hexagonal KGaGe (P6$_{3}$/mmc) | BEEF-vdW (remark: doubtful: the smearing may have much effect on the result) | lowest optical-branch frequency at the BZ center (negative for an imaginary mode): 16.31 1/cm
trigonal Ba$_{3}$Hf$_{2}$ZrO$_{9}$ (P$\bar{3}$m1) | SevenNet-0 (machine-learned potential) | lowest optical-branch frequency at the BZ center (negative for an imaginary mode): 80.57 1/cm